Relaxed structures from a DFT study of an ordered alloy with W on 1 of 8 Ti sites in TiN (Fm-3m); neutral Ti7WN8 cell of symmetry Fm-3m, in tension along [100]

They can include metastable forms, forms that only their symmetry keeps from distorting, and reference structures, such as a clean host or a free molecule. Many lattices were held, and may come from another functional.

The crystal with its guest (Ti7WN8), relaxed in r2SCAN with the lattice free:
{"group": "Fm-3m", "cell": {"a": 8.482}, "sites": [["N", "8c", 0.25, 0.25, 0.25], ["N", "24e", 0, 0, 0.2528], ["Ti", "4b", 0, 0, 0.5], ["Ti", "24d", 0, 0.25, 0.25], ["W", "4a", 0, 0, 0]]}

The crystal with its guest (Ti7WN8), relaxed in r2SCAN with its tensile strain held at 1% and its other strains free:
{"group": "I4/mmm", "cell": {"a": 5.988, "c": 8.567}, "sites": [["N", "4d", 0, 0.5, 0.25], ["N", "4e", 0, 0, 0.2523], ["N", "8h", 0.2472, 0.2472, 0.5], ["Ti", "2b", 0, 0, 0.5], ["Ti", "4c", 0, 0.5, 0], ["Ti", "8f", 0.25, 0.25, 0.25], ["W", "2a", 0, 0, 0]]}

The crystal with its guest (Ti7WN8), relaxed in r2SCAN with its tensile strain held at 2.5% and its other strains free:
{"group": "I4/mmm", "cell": {"a": 5.973, "c": 8.694}, "sites": [["N", "4d", 0, 0.5, 0.25], ["N", "4e", 0, 0, 0.2517], ["N", "8h", 0.247, 0.247, 0.5], ["Ti", "2b", 0, 0, 0.5], ["Ti", "4c", 0, 0.5, 0], ["Ti", "8f", 0.25, 0.25, 0.25], ["W", "2a", 0, 0, 0]]}

The crystal with its guest (Ti7WN8), relaxed in r2SCAN with its tensile strain held at 5% and its other strains free:
{"group": "I4/mmm", "cell": {"a": 5.95, "c": 8.906}, "sites": [["N", "4d", 0, 0.5, 0.25], ["N", "4e", 0, 0, 0.2508], ["N", "8h", 0.2469, 0.2469, 0.5], ["Ti", "2b", 0, 0, 0.5], ["Ti", "4c", 0, 0.5, 0], ["Ti", "8f", 0.25, 0.25, 0.25], ["W", "2a", 0, 0, 0]]}

The crystal with its guest (Ti7WN8), relaxed in r2SCAN with its tensile strain held at 7.5% and its other strains free:
{"group": "I4/mmm", "cell": {"a": 5.93, "c": 9.118}, "sites": [["N", "4d", 0, 0.5, 0.25], ["N", "4e", 0, 0, 0.2496], ["N", "8h", 0.2468, 0.2468, 0.5], ["Ti", "2b", 0, 0, 0.5], ["Ti", "4c", 0, 0.5, 0], ["Ti", "8f", 0.25, 0.25, 0.25], ["W", "2a", 0, 0, 0]]}

The crystal with its guest (Ti7WN8), relaxed in r2SCAN with its tensile strain held at 10% and its other strains free:
{"group": "I4/mmm", "cell": {"a": 5.91, "c": 9.33}, "sites": [["N", "4d", 0, 0.5, 0.25], ["N", "4e", 0, 0, 0.2481], ["N", "8h", 0.2468, 0.2468, 0.5], ["Ti", "2b", 0, 0, 0.5], ["Ti", "4c", 0, 0.5, 0], ["Ti", "8f", 0.25, 0.25, 0.25], ["W", "2a", 0, 0, 0]]}

The crystal with its guest (Ti7WN8), relaxed in r2SCAN with its tensile strain held at 12.5% and its other strains free:
{"group": "I4/mmm", "cell": {"a": 5.887, "c": 9.543}, "sites": [["N", "4d", 0, 0.5, 0.25], ["N", "4e", 0, 0, 0.2464], ["N", "8h", 0.2467, 0.2467, 0.5], ["Ti", "2b", 0, 0, 0.5], ["Ti", "4c", 0, 0.5, 0], ["Ti", "8f", 0.25, 0.25, 0.25], ["W", "2a", 0, 0, 0]]}

The crystal with its guest (Ti7WN8), relaxed in r2SCAN with its tensile strain held at 15% and its other strains free:
{"group": "I4/mmm", "cell": {"a": 5.868, "c": 9.755}, "sites": [["N", "4d", 0, 0.5, 0.25], ["N", "4e", 0, 0, 0.2446], ["N", "8h", 0.2467, 0.2467, 0.5], ["Ti", "2b", 0, 0, 0.5], ["Ti", "4c", 0, 0.5, 0], ["Ti", "8f", 0.25, 0.25, 0.25], ["W", "2a", 0, 0, 0]]}

The crystal with its guest (Ti7WN8), relaxed in r2SCAN with its tensile strain held at 17.5% and its other strains free:
{"group": "I4/mmm", "cell": {"a": 5.849, "c": 9.967}, "sites": [["N", "4d", 0, 0.5, 0.25], ["N", "4e", 0, 0, 0.2426], ["N", "8h", 0.2468, 0.2468, 0.5], ["Ti", "2b", 0, 0, 0.5], ["Ti", "4c", 0, 0.5, 0], ["Ti", "8f", 0.25, 0.25, 0.25], ["W", "2a", 0, 0, 0]]}

The crystal with its guest (Ti7WN8), relaxed in r2SCAN with its tensile strain held at 13.65% and its other strains free:
{"group": "I4/mmm", "cell": {"a": 5.879, "c": 9.64}, "sites": [["N", "4d", 0, 0.5, 0.25], ["N", "4e", 0, 0, 0.2454], ["N", "8h", 0.2467, 0.2467, 0.5], ["Ti", "2b", 0, 0, 0.5], ["Ti", "4c", 0, 0.5, 0], ["Ti", "8f", 0.25, 0.25, 0.25], ["W", "2a", 0, 0, 0]]}

The crystal with its guest (Ti7WN8), relaxed in PBEsol with the lattice free:
{"group": "Fm-3m", "cell": {"a": 8.43}, "sites": [["N", "8c", 0.25, 0.25, 0.25], ["N", "24e", 0, 0, 0.2525], ["Ti", "4b", 0, 0, 0.5], ["Ti", "24d", 0, 0.25, 0.25], ["W", "4a", 0, 0, 0]]}

The crystal with its guest (Ti7WN8), relaxed in PBEsol with its tensile strain held at 1% and its other strains free:
{"group": "I4/mmm", "cell": {"a": 5.951, "c": 8.514}, "sites": [["N", "4d", 0, 0.5, 0.25], ["N", "4e", 0, 0, 0.2521], ["N", "8h", 0.2474, 0.2474, 0.5], ["Ti", "2b", 0, 0, 0.5], ["Ti", "4c", 0, 0.5, 0], ["Ti", "8f", 0.25, 0.25, 0.25], ["W", "2a", 0, 0, 0]]}

The crystal with its guest (Ti7WN8), relaxed in PBEsol with its tensile strain held at 2.5% and its other strains free:
{"group": "I4/mmm", "cell": {"a": 5.937, "c": 8.64}, "sites": [["N", "4d", 0, 0.5, 0.25], ["N", "4e", 0, 0, 0.2514], ["N", "8h", 0.2473, 0.2473, 0.5], ["Ti", "2b", 0, 0, 0.5], ["Ti", "4c", 0, 0.5, 0], ["Ti", "8f", 0.25, 0.25, 0.25], ["W", "2a", 0, 0, 0]]}

The crystal with its guest (Ti7WN8), relaxed in PBEsol with its tensile strain held at 5% and its other strains free:
{"group": "I4/mmm", "cell": {"a": 5.917, "c": 8.851}, "sites": [["N", "4d", 0, 0.5, 0.25], ["N", "4e", 0, 0, 0.2503], ["N", "8h", 0.2472, 0.2472, 0.5], ["Ti", "2b", 0, 0, 0.5], ["Ti", "4c", 0, 0.5, 0], ["Ti", "8f", 0.25, 0.25, 0.25], ["W", "2a", 0, 0, 0]]}

The crystal with its guest (Ti7WN8), relaxed in PBEsol with its tensile strain held at 7.5% and its other strains free:
{"group": "I4/mmm", "cell": {"a": 5.897, "c": 9.062}, "sites": [["N", "4d", 0, 0.5, 0.25], ["N", "4e", 0, 0, 0.249], ["N", "8h", 0.2471, 0.2471, 0.5], ["Ti", "2b", 0, 0, 0.5], ["Ti", "4c", 0, 0.5, 0], ["Ti", "8f", 0.25, 0.25, 0.25], ["W", "2a", 0, 0, 0]]}

The crystal with its guest (Ti7WN8), relaxed in PBEsol with its tensile strain held at 10% and its other strains free:
{"group": "I4/mmm", "cell": {"a": 5.877, "c": 9.273}, "sites": [["N", "4d", 0, 0.5, 0.25], ["N", "4e", 0, 0, 0.2475], ["N", "8h", 0.247, 0.247, 0.5], ["Ti", "2b", 0, 0, 0.5], ["Ti", "4c", 0, 0.5, 0], ["Ti", "8f", 0.25, 0.25, 0.25], ["W", "2a", 0, 0, 0]]}

The crystal with its guest (Ti7WN8), relaxed in PBEsol with its tensile strain held at 12.5% and its other strains free:
{"group": "I4/mmm", "cell": {"a": 5.855, "c": 9.483}, "sites": [["N", "4d", 0, 0.5, 0.25], ["N", "4e", 0, 0, 0.2458], ["N", "8h", 0.2469, 0.2469, 0.5], ["Ti", "2b", 0, 0, 0.5], ["Ti", "4c", 0, 0.5, 0], ["Ti", "8f", 0.25, 0.25, 0.25], ["W", "2a", 0, 0, 0]]}

The crystal with its guest (Ti7WN8), relaxed in PBEsol with its tensile strain held at 15% and its other strains free:
{"group": "I4/mmm", "cell": {"a": 5.838, "c": 9.694}, "sites": [["N", "4d", 0, 0.5, 0.25], ["N", "4e", 0, 0, 0.244], ["N", "8h", 0.2469, 0.2469, 0.5], ["Ti", "2b", 0, 0, 0.5], ["Ti", "4c", 0, 0.5, 0], ["Ti", "8f", 0.25, 0.25, 0.25], ["W", "2a", 0, 0, 0]]}

The crystal with its guest (Ti7WN8), relaxed in PBEsol with its tensile strain held at 17.5% and its other strains free:
{"group": "I4/mmm", "cell": {"a": 5.819, "c": 9.905}, "sites": [["N", "4d", 0, 0.5, 0.25], ["N", "4e", 0, 0, 0.2417], ["N", "8h", 0.247, 0.247, 0.5], ["Ti", "2b", 0, 0, 0.5], ["Ti", "4c", 0, 0.5, 0], ["Ti", "8f", 0.25, 0.25, 0.25], ["W", "2a", 0, 0, 0]]}

The crystal with its guest (Ti7WN8), relaxed in PBEsol with its tensile strain held at 13.6% and its other strains free:
{"group": "I4/mmm", "cell": {"a": 5.848, "c": 9.576}, "sites": [["N", "4d", 0, 0.5, 0.25], ["N", "4e", 0, 0, 0.2445], ["N", "8h", 0.2469, 0.2469, 0.5], ["Ti", "2b", 0, 0, 0.5], ["Ti", "4c", 0, 0.5, 0], ["Ti", "8f", 0.25, 0.25, 0.25], ["W", "2a", 0, 0, 0]]}

The crystal with its guest (Ti7WN8), relaxed in RPBE with the lattice free:
{"group": "Fm-3m", "cell": {"a": 8.564}, "sites": [["N", "8c", 0.25, 0.25, 0.25], ["N", "24e", 0, 0, 0.2523], ["Ti", "4b", 0, 0, 0.5], ["Ti", "24d", 0, 0.25, 0.25], ["W", "4a", 0, 0, 0]]}

The crystal with its guest (Ti7WN8), relaxed in RPBE with its tensile strain held at 1% and its other strains free:
{"group": "I4/mmm", "cell": {"a": 6.045, "c": 8.65}, "sites": [["N", "4d", 0, 0.5, 0.25], ["N", "4e", 0, 0, 0.2518], ["N", "8h", 0.2477, 0.2477, 0.5], ["Ti", "2b", 0, 0, 0.5], ["Ti", "4c", 0, 0.5, 0], ["Ti", "8f", 0.25, 0.25, 0.25], ["W", "2a", 0, 0, 0]]}

The crystal with its guest (Ti7WN8), relaxed in RPBE with its tensile strain held at 2.5% and its other strains free:
{"group": "I4/mmm", "cell": {"a": 6.03, "c": 8.778}, "sites": [["N", "4d", 0, 0.5, 0.25], ["N", "4e", 0, 0, 0.2512], ["N", "8h", 0.2475, 0.2475, 0.5], ["Ti", "2b", 0, 0, 0.5], ["Ti", "4c", 0, 0.5, 0], ["Ti", "8f", 0.25, 0.25, 0.25], ["W", "2a", 0, 0, 0]]}

The crystal with its guest (Ti7WN8), relaxed in RPBE with its tensile strain held at 5% and its other strains free:
{"group": "I4/mmm", "cell": {"a": 6.007, "c": 8.992}, "sites": [["N", "4d", 0, 0.5, 0.25], ["N", "4e", 0, 0, 0.2501], ["N", "8h", 0.2474, 0.2474, 0.5], ["Ti", "2b", 0, 0, 0.5], ["Ti", "4c", 0, 0.5, 0], ["Ti", "8f", 0.25, 0.25, 0.25], ["W", "2a", 0, 0, 0]]}

The crystal with its guest (Ti7WN8), relaxed in RPBE with its tensile strain held at 7.5% and its other strains free:
{"group": "I4/mmm", "cell": {"a": 5.985, "c": 9.207}, "sites": [["N", "4d", 0, 0.5, 0.25], ["N", "4e", 0, 0, 0.2488], ["N", "8h", 0.2473, 0.2473, 0.5], ["Ti", "2b", 0, 0, 0.5], ["Ti", "4c", 0, 0.5, 0], ["Ti", "8f", 0.25, 0.25, 0.25], ["W", "2a", 0, 0, 0]]}

The crystal with its guest (Ti7WN8), relaxed in RPBE with its tensile strain held at 10% and its other strains free:
{"group": "I4/mmm", "cell": {"a": 5.963, "c": 9.421}, "sites": [["N", "4d", 0, 0.5, 0.25], ["N", "4e", 0, 0, 0.2472], ["N", "8h", 0.2472, 0.2472, 0.5], ["Ti", "2b", 0, 0, 0.5], ["Ti", "4c", 0, 0.5, 0], ["Ti", "8f", 0.25, 0.25, 0.25], ["W", "2a", 0, 0, 0]]}

The crystal with its guest (Ti7WN8), relaxed in RPBE with its tensile strain held at 15% and its other strains free:
{"group": "I4/mmm", "cell": {"a": 5.92, "c": 9.849}, "sites": [["N", "4d", 0, 0.5, 0.25], ["N", "4e", 0, 0, 0.2438], ["N", "8h", 0.2471, 0.2471, 0.5], ["Ti", "2b", 0, 0, 0.5], ["Ti", "4c", 0, 0.5, 0], ["Ti", "8f", 0.25, 0.25, 0.25], ["W", "2a", 0, 0, 0]]}

The crystal with its guest (Ti7WN8), relaxed in RPBE with its tensile strain held at 17.5% and its other strains free:
{"group": "I4/mmm", "cell": {"a": 5.899, "c": 10.063}, "sites": [["N", "4d", 0, 0.5, 0.25], ["N", "4e", 0, 0, 0.2418], ["N", "8h", 0.2472, 0.2472, 0.5], ["Ti", "2b", 0, 0, 0.5], ["Ti", "4c", 0, 0.5, 0], ["Ti", "8f", 0.25, 0.25, 0.25], ["W", "2a", 0, 0, 0]]}

The crystal with its guest (Ti7WN8), relaxed in RPBE with its tensile strain held at 12.5% and its other strains free:
{"group": "I4/mmm", "cell": {"a": 5.94, "c": 9.635}, "sites": [["N", "4d", 0, 0.5, 0.25], ["N", "4e", 0, 0, 0.2453], ["N", "8h", 0.2471, 0.2471, 0.5], ["Ti", "2b", 0, 0, 0.5], ["Ti", "4c", 0, 0.5, 0], ["Ti", "8f", 0.25, 0.25, 0.25], ["W", "2a", 0, 0, 0]]}
